Simulation summary

r2SCAN molecular dynamics gives one impact of a neutral 50 eV Ar atom on clean (100) surface of aluminum (normal incidence, aimed 0.1 Å from the topmost Al atom, impact parameters 0.10 Å to top-layer Al and 1.90 Å to Al lying 2.1 Å below the top, slab temperature 0 K) (remark: the slab is thin for this impact; one trajectory, not a mean) a kinetic energy of the retained atoms at the end of the 319 fs run of 2.77 eV, a ΔE_pot(t_end = 319 fs) of 5.59 eV and an energy extracted by the damping forces emulating the rest of the solid over the whole 319 fs run of 39.03 eV.

r2SCAN+rVV10//rev-vdW-DF2 predicts that adsorbed Al(CH3)3 on the aluminum-terminated (110) surface of Al3Ti already bearing 8.6 CH3 per square nanometer (in-plane cell area 1.4 nm²) (remark: the same calculation in rev-vdW-DF2 missed its lab check on clean surfaces; the surface itself rearranges; the layer rearranges into a lower form than its reference; an adsorbed state may be short-lived; it may split as it lands; the layer has a lower arrangement that the search missed; the layer is metastable) has an adsorption energy, with more negative values meaning stronger binding of -0.51 eV.

DFT (r2SCAN) gives Mg-doped SiGe (F-43m, 6.25% of Ge sites substituted, 1.5×10²¹ cm⁻³) (ordered alloy, neutral dopants in a periodic supercell, undoped r2SCAN lattice parameters, without SOC) (remark: the same calculation in HSE06 missed its lab check) a theoretical band-gap change ΔE_g for jellium hole doping of the pure host to the same carrier concentration of 0.064 eV, an optical mass of the pristine host at the same hole density with compensating jellium of 0.394 mₑ and an unscreened plasma energy of the pristine host with as many holes and a uniform compensating background charge of 3.20 eV.

HSE06 at r2SCAN's lattice gives the S_C-Si_C complex in 4H-silicon carbide (polytype 4H, defect charge 0, local symmetry C1) a mean Si–Si distance (defect Si to 4 neighbours) of 2.148 Å.

r2SCAN+rVV10//rev-vdW-DF2 gives IrCl(CO)3 on Ir(111) with 21.3 preadsorbed B atoms per nm² (in-plane cell area 1.03 nm²) (remark: the same calculation in rev-vdW-DF2 missed its lab check on clean surfaces; the surface itself rearranges; an adsorbed state may be short-lived; the search may have missed a lower arrangement of the layer) an adsorption energy, with more negative values meaning stronger binding of -2.71 eV.

DFT (r2SCAN) gives V_O with added N near the a-HfO2/a-SiO2 interface (2.7 Å into the a-HfO2 from interface 1) (remark: one site in one model; includes a wider rearrangement of the stack; a lower structure may be missing; the passivant doesn't stay bonded at the defect; not checked against measurements) an E_b(N) at E_F = E_V of a-HfO2 (vs. free N atom, E_b > 0 means bound) of 3.11 eV.

r2SCAN on HSE06 geometries gives Co_B in c-boron nitride (charge 0, spin 1, about Cs symmetry, nucleus: Co with 4 N at 1.77 to 1.79 Å, part of the defect and with the most spin) (remark: transition-metal guests' couplings missed their lab check; the orbital term is left out, and may be large; in a test radical the isotropic part was over 25% off the all-electron value) an isotropic hyperfine coupling constant of ⁵⁹Co of -72.6 MHz and a ⁵⁹Co dipolar hyperfine term A_dip (A_∥ = A_iso + 2A_dip) of 47.2 MHz.

r2SCAN+rVV10 on rescaled rev-vdW-DF2 geometries predicts that As in place of one Ti atom 0.4 Å below the Si/Ti-terminated TiSi(210) surface (axes b < c < a) (remark: the same calculation in rev-vdW-DF2 missed its lab check on pure metals) has a formation energy of substitutional As at the Ti site relative to AsH3(g) − 3/2 H2(g) and Ti(s) of 1.53 eV and an impurity segregation energy, E(this site) − E(same site type 5.1 Å deep) of -2.13 eV.

r2SCAN on HSE06 geometries predicts that the Lu_Hf-Sn_Hf complex in monoclinic hafnium oxide (P21/c) (charge 0, spin 1/2, about C1 symmetry, nucleus: O with 3 Hf at 2.04 to 2.13 Å, 2.79 Å from the atom with the most spin) has a nuclear quadrupole coupling constant of ¹⁷O of 0.60 MHz and a site spin magnetisation (Voronoi-cell integration) of 0.026 electrons.

r2SCAN+rVV10 predicts that a Cl atom (bonded to Ga of the surface) of reacted SiCl4 (split into Cl3Si (on Ga and N) and Cl (on Ga)) on bare GaN(10-10) surface (adsorbed at an areal density of 1.01/nm²) (remark: other products may be lower) has a bond length between adsorbate Cl and surface Ga of 2.17 Å and a height above the topmost non-hydrogen atom of the adsorbate-free surface of 2.1 Å.

DD-PBE0 on HSE06 geometries predicts that Ga on Zr's site next to Sc on Zr's site in monoclinic ZrO2 (P21/c) (charge -1, spin 1/2, about C1 symmetry, nucleus: Sc with 7 O at 2.06 to 2.29 Å, part of the defect, 2.29 Å from the atom with the most spin) (remark: not checked against measurements; this charge is never the stable one; the sign means little, as η is near 1) has a C_Q(⁴⁵Sc) of -13.0 MHz.

DFT (r2SCAN) gives an O atom (bonded to 3 In and 1 Zn at 1.95 to 2.44 Å) in amorphous mixed oxide of indium, gallium and zinc in the atomic proportions 5:1:6 (quenched structure 7, no defects) (remark: such values missed their lab check; a learned potential made the glass) an electric quadrupole coupling constant C_Q of the O-17 nucleus of 3.93 MHz and an asymmetry parameter η of the electric field gradient tensor of 0.58.